Simulation summary

- two-layer pseudowollastonite (CaO3Si) (C2/c), hole-type charge carriers: HSE06 + spin-orbit coupling highest power factor over relaxation time (300 K) 11 ×10¹⁰ W/(m K² s), highest power factor over relaxation time (600 K) 17 ×10¹⁰ W/(m K² s), highest power factor over relaxation time (900 K) 18 ×10¹⁰ W/(m K² s)
- Sr2ScTaS6 (P21/c), holes: HSE06 + spin-orbit coupling highest power factor over relaxation time (with a coefficient of at least 100 microvolt per K, 300 K) 4.8 ×10¹⁰ W/(m K² s)
- trigonal NiO6SrTe (P312), hole-type charge carriers: HSE06 + spin-orbit coupling (remark: The holes are so heavy that they may hop rather than move in bands, which the calculation assumes) highest power factor over relaxation time (300 K) 14 ×10¹⁰ W/(m K² s), highest power factor over relaxation time (600 K) 19 ×10¹⁰ W/(m K² s), highest power factor over relaxation time (900 K) 19 ×10¹⁰ W/(m K² s)
- hexagonal MgO (P63/mmc), electrons in the conduction band: HSE06 + spin-orbit coupling highest power factor over relaxation time (600 K) 6.7 ×10¹⁰ W/(m K² s), highest power factor over relaxation time (900 K) 11 ×10¹⁰ W/(m K² s)